Calculated properties

Q: What does HSE03 give for GaIn₃AlP₅ (#6)?
A: The theoretical VBM–CBM gap is 1.4 eV.

Q: What does LDA give for a (0 1 0)-oriented surface of ordered Ta₀.₅Nb₀.₅P (#44) (6.7 Å film)?
A: The theoretical VBM–CBM gap is 0.0 eV.

Task: estimate the PBEsol result for TaSrNO₂ (#26).
Answer: theoretical VBM–CBM gap 1.1 eV
Experimentally, TaSrNO2 (perovskite, I4/mcm) has an optical gap of 2.2 eV (diffuse reflectance).

Task: estimate the PBE result for Ga₂AlPAs₂ (#1).
Answer: theoretical VBM–CBM gap 1.0 eV

Task: estimate the RPBE result for a (101̄0) surface slab of Al (about 7 Å thick).
Answer: theoretical VBM–CBM gap 0.0 eV

Q: What does PBE give for a (1 0 0)-oriented surface of NiZrGe₂ (#31) (5.9 Å film)?
A: The theoretical VBM–CBM gap is 0.0 eV.

Task: estimate the HSE06 result for an isolated sheet of BiSbTe₃ (#12) (2 layers).
Answer: theoretical VBM–CBM gap 0.7 eV

Q: What does r²SCAN give for Al₄RhRu₃ (#229)?
A: The theoretical VBM–CBM gap is 0.0 eV.

Task: estimate the r²SCAN result for a (0 0 1)-oriented surface of Al₂ScInO₆ (#14) (7.7 Å film).
Answer: theoretical VBM–CBM gap 2.1 eV

Task: estimate the PBE result for PbSn4 (I-4m2).
Answer: theoretical VBM–CBM gap 0.0 eV

Q: What does PBEsol give for a (100) surface slab of Al₄Ti (about 11 Å thick ({210} on the underlying cubic axes))?
A: The theoretical VBM–CBM gap is 0.0 eV.

Task: estimate the PBEsol result for a (1 0 0)-oriented surface of ZrO₂ (#29) (7.9 Å film).
Answer: theoretical VBM–CBM gap 3.6 eV
Experimentally, ZrO2 (phase not stated) has a band gap of 5.8 eV (gate oxide).

Q: What does HSE06@PBE give for a (0 0 1)-oriented surface of rocksalt LiBr (#225) (8.3 Å film)?
A: The theoretical VBM–CBM gap is 5.9 eV.
In experiments on bulk LiBr (Fm-3m), the band gap is 7.9 eV.

Q: What does r²SCAN give for Ni₂Co₃ (#12)?
A: The theoretical VBM–CBM gap is 0.0 eV.

Q: What does HSE06 give for InScCdSe₄ (#16)?
A: The theoretical VBM–CBM gap is 2.0 eV.

Q: What does RPBE+D3 give for InAl5As6 (Pmm2)?
A: The theoretical VBM–CBM gap is 1.3 eV.